Calculated properties

clean hexagonal La2O3(0001) slab, ordered monolayer of the amine C4H11N (R-NH2 → RNH2*, R = butyl), molecular coverage 4.99 nm⁻², 2 per periodic cell / rev-vdW-DF2 (remark: not checked against measurements) / monolayer formation energy per molecule from the uncoated substrate and the vapor (negative values favorable): -0.78 eV / areal reaction energy ΔE/A (uncoated surface and gas as reference, ΔE < 0 favorable): -3.9 eV/nm²
bare monoclinic ZrO2(001), ordered monolayer of the sulfonic acid C18H38O3S (R-SO3H → RSO3* + H*, R = octadecyl, H* on a surface anion), 3.73 molecules per nm², 1 per cell / r2SCAN+rVV10 on rev-vdW-DF2 geometries (remark: not checked against measurements; the surface may rebuild to a lower form) / monolayer formation energy per molecule from the uncoated substrate and the vapor (negative values favorable): -4.52 eV
bare Ni(111), ordered monolayer of the carboxylic acid C13H23F3O2 (R-COOH → RCOO* + ½ H2, R = 12,12,12-trifluorododecyl), 3.21 molecules per nm², 1 per cell / rev-vdW-DF2 (remark: not checked against measurements) / monolayer formation energy per molecule from the uncoated substrate and the vapor (negative values favorable): -1.77 eV / areal reaction energy ΔE/A (uncoated surface and gas as reference, ΔE < 0 favorable): -5.7 eV/nm² / work function of the unfunctionalized surface: 5.38 eV
(111) face of bare platinum, ordered monolayer of the carboxylic acid C13H10O2 (R-COOH → RCOO* + ½ H2, R = biphenyl-4-yl), molecular coverage 5 nm⁻², 2 per periodic cell / optB88-vdW on rev-vdW-DF2 geometries (remark: not checked against measurements) / monolayer formation energy per molecule from the uncoated substrate and the vapor (negative values favorable): -1.24 eV
bare Ir(111), ordered monolayer of the amine C6H7N (R-NH2 → RNH2*, R = phenyl), 4.49 molecules per nm², 2 per cell / optB88-vdW on rev-vdW-DF2 geometries (remark: not checked against measurements; a thicker slab probably binds a little more strongly; not every molecule is bonded to the surface) / monolayer formation energy per molecule from the uncoated substrate and the vapor (negative values favorable): -1.29 eV
bare Pd(111), ordered monolayer of the phosphonic acid C4H11O3P (R-PO(OH)2 → RPO3H* + ½ H2, R = butyl), 4.36 molecules per nm², 2 per cell / rev-vdW-DF2 (remark: not checked against measurements; r2SCAN+rVV10's magnetism here may be an artefact) / monolayer formation energy per molecule from the uncoated substrate and the vapor (negative values favorable): -1.21 eV / areal reaction energy ΔE/A (uncoated surface and gas as reference, ΔE < 0 favorable): -5.3 eV/nm² / work function of the unfunctionalized surface: 5.56 eV
(111) face of bare gold, ordered monolayer of the carboxylic acid C12H24O3 (R-COOH → RCOO* + ½ H2, R = 11-hydroxyundecyl), molecular coverage 5.49 nm⁻², 2 per periodic cell / BEEF-vdW on rev-vdW-DF2 geometries (remark: not checked against measurements; without the herringbone reconstruction) / monolayer formation energy per molecule from the uncoated substrate and the vapor (negative values favorable): -0.01 eV / work function of the unfunctionalized surface: 5.37 eV
(110) face of bare tantalum, ordered monolayer of the amine C4H11N (R-NH2 → RNH2*, R = butyl), molecular coverage 3.72 nm⁻², 2 per periodic cell / optB88-vdW on rev-vdW-DF2 geometries (remark: not checked against measurements) / monolayer formation energy per molecule from the uncoated substrate and the vapor (negative values favorable): -1.40 eV
bare (10-10) surface of GaN, ordered monolayer of the phosphonic acid C6H2F5O3P (R-PO(OH)2 → RPO3H* + H*, R = pentafluorophenyl, H* on a surface anion), molecular coverage 2.43 nm⁻², 2 per periodic cell / BEEF-vdW on rev-vdW-DF2 geometries (remark: not checked against measurements; protons moved, so the layer isn't quite the equation's product) / monolayer formation energy per molecule from the uncoated substrate and the vapor (negative values favorable): -5.13 eV
(111) face of bare aluminum, ordered monolayer of the thiol C2H6S (R-SH → RS* + ½ H2, R = ethyl), molecular coverage 4.15 nm⁻², 2 per periodic cell / rev-vdW-DF2 (remark: not checked against measurements; a thicker slab binds a little more weakly) / monolayer formation energy per molecule from the uncoated substrate and the vapor (negative values favorable): -1.27 eV / areal reaction energy ΔE/A (uncoated surface and gas as reference, ΔE < 0 favorable): -5.3 eV/nm²